[DFT (r2SCAN)] LuCu2Si2(001) surface (I4/mmm), terminated by 2 Cu, with Si beneath: work function = 4.18 eV
[DFT (r2SCAN)] La2NiCuGe4(113) surface (Amm2), Ni-terminated, with Ge beneath: work function = 3.80 eV
[DFT (r2SCAN)] Mg5In5Ga2(001) surface (C2/m), MgIn2-terminated, with Mg2In beneath: work function = 4.03 eV
[DFT (r2SCAN)] Y3Mg2Ir2PtZn (Amm2), (011) surface, ending in YMgPt over Mg: work function = 3.42 eV